Calculated properties

compound, symmetry, theory, bulk modulus [GPa]
monoclinic ScClBr₂, C2/m, PET-MAD-S 1.6+D3(BJ) (machine-learned potential), 14
Al2NP, Pmc21, PET-OMat-S (machine-learned potential), 120
orthorhombic HfTaMo₄, Cmmm, PBEsol, 230
Mo3Al, Immm, MACE-MPA-0 (machine-learned potential), 240
tetragonal La₂AgCu, P4/mmm, HSE06, 50
tetragonal LaTiCu₂Ga, I4̄m2, HSE06, 86
CaYAgSSe2, Cmcm, PBEsol, 58
tetragonal AgIn₂AsSe₂, I4̄m2, optB88-vdW, 46
triclinic Cs₆B₂AsP₃, P1, PBEsol, 16
monoclinic Ba₂Co₃IrCu₂, Pm, PBEsol, 79
monoclinic W₂S₃Te, Pm, rVV10, 52
trigonal LiBaZnF₆, P312, PET-MAD-S 1.6 (machine-learned potential), 49
YbWF6, Fm-3m, PBEsol, 72
monoclinic LaYTa₂O₈, C2, PBE0-1/3, 156
monoclinic Hg₅SSeTe₃, Cm, Stillinger-Weber (force field), 48
Sn2AsS, R-3m, SevenNet-0 (machine-learned potential), 44